Simulation summary

monolayer MoS2, one impact of a neutral 50 eV Ar atom, 75° off-normal incidence, aimed along a line 1.18 Å from one top-layer S atom and 0.63 Å from another, substrate temperature 0 K, depths relative to the highest substrate atom, negative above it by r²SCAN molecular dynamics (remark: one trajectory, not a mean) => slab KE at t = 25.9 fs 0.01 eV, slab KE at t = 30.1 fs 0.02 eV, slab KE at t = 55.6 fs 0.26 eV, slab KE at t = 61.7 fs 1.25 eV, slab KE at t = 73.4 fs 1.80 eV, slab KE at t = 95.6 fs 3.43 eV